Computed values

Task: estimate the LAK on r2SCAN geometries result for a Zn atom (bonded to 4 O; 3.17 Å from the defect) at interstitial H (charge -1; as H on metal; nearest metals Ga at 1.6 Å, Zn at 1.9 Å, Zn at 2.3 Å, In at 3.0 Å and Zn at 3.2 Å) in amorphous 1:1:2 indium-gallium-zinc oxide (remark: such values missed their lab check; a learned potential made the glass; usually not the lowest form at this charge; includes a lasting rearrangement of the glass).
Answer: quadrupole coupling C_Q of ⁶⁷Zn 22.0 MHz

Q: What does harmonic transition-state theory on r2SCAN+rVV10//rev-vdW-DF2 give for the reaction Ir(CH2CHCHCH2)(Cp)* + O* → Ir(Cp)* + CH2CHCH(CH2)O* on Ir(111) (remark: the same calculation in rev-vdW-DF2 missed its lab check on barriers; the path may rise further; only an estimate, as no saddle converged)?
A: The log10 of the forward rate constant in s⁻¹ (200 °C, per site at unit coverages) is 3.6, the log10 of the forward rate constant in s⁻¹ (300 °C, per site at unit coverages) is 5.3, the log10 of the forward rate constant in s⁻¹ (400 °C, per site at unit coverages) is 6.5 and the log10 of the backward rate constant in s⁻¹ (300 °C, per site at unit coverages) is -19.8.

Task: estimate the r2SCAN result for polar o-ZrO2 with 6.25% of the cations replaced by Sb and 1.56% of the O sites left vacant as compensation (zero stress, one Zr30Sb2O63 SQS supercell, coherent switching path through the t-phase) (remark: not checked against measurements).
Answer: switching barrier 42.6 meV per formula unit, energy of the reversed state relative to the start, with the dopants left in place 32.0 meV per formula unit and spontaneous polarization (half the charge switched along c) 42.8 μC/cm²

Task: estimate the HISS result for an O vacancy with added 2 H near the interface of amorphous HfO2 on amorphous In3GaZn2O8 (0.1 Å into the amorphous HfO2 from interface 1) (remark: one site in one model; a lower structure may be missing; the passivant doesn't stay bonded at the defect; a nearby site is lower; a lower state of another sort isn't counted; not checked against measurements).
Answer: binding energy (positive if bound) relative to 2 free H atoms (Fermi level at the VBM of amorphous In3GaZn2O8) 10.77 eV and binding energy (positive if bound) relative to 2 free H atoms (Fermi level at mid-gap of amorphous In3GaZn2O8) 7.59 eV

Q: What does ωB97M-V//r2SCAN+rVV10 give for butanethiol adsorbed on chlorinated monoclinic HfO2(-111), with 2.3 terminal Cl and 6.9 bridging Cl per nm² (1.31 nm² cell) (remark: not checked against measurements; includes the strain of a crowded layer)?
A: The molecular adsorption energy (negative if bound) is -0.60 eV.

Task: estimate the r2SCAN result for an O atom (bonded to 2 In and 1 Ga; 2.97 Å from the defect) (the higher in shift of 2 such) at interstitial H (charge -1; as H on metal; nearest metals In at 1.9 Å, In at 2.0 Å, In at 2.8 Å, In at 3.1 Å and In at 3.4 Å) in amorphous 2:2:1 indium-gallium-zinc oxide (remark: not checked against measurements; a learned potential made the glass; usually not the lowest form at this charge; without the cell's charged background, about 0.2 eV higher per unit of positive charge; with the core hole its sign may differ).
Answer: initial-state O 1s binding-energy shift (relative to its element's mean in the defect-free film) -0.42 eV and initial-state O 1s binding-energy shift (relative to the same atom without the defect) 0.01 eV

Q: What does HSE06 (partly with r2SCAN force constants) + T-matrix and Boltzmann transport give for C on Ga's site in zinc-blende GaAs (F-43m) (charge +1, no free-carrier scattering, 1e20 defects/cm³) (remark: the same calculation in r2SCAN missed its lab check on dopants that give free carriers; the defect's scattering is probably a little low)?
A: The mean phonon-defect scattering rate from the force-constant change alone (0.5 THz) is 0.0058 ns⁻¹, the mean phonon-defect scattering rate from the force-constant change alone (1 THz) is 0.13 ns⁻¹, the mean phonon-defect scattering rate from the force-constant change alone (1.5 THz) is 1.6 ns⁻¹, the mean phonon-defect scattering rate from the force-constant change alone (2 THz) is 16 ns⁻¹, the mean phonon-defect scattering rate from the force-constant change alone (3 THz) is 67 ns⁻¹ and the mean phonon-defect scattering rate from the force-constant change alone (4 THz) is 17 ns⁻¹.

Q: What does harmonic transition-state theory on r2SCAN+rVV10//rev-vdW-DF2 give for SiH2* → SiH* + H* on Ru(0001) (remark: the same calculation in rev-vdW-DF2 missed its lab check on barriers)?
A: The log10 of the backward rate constant in s⁻¹ (300 °C, per site at unit coverages) is 12.0.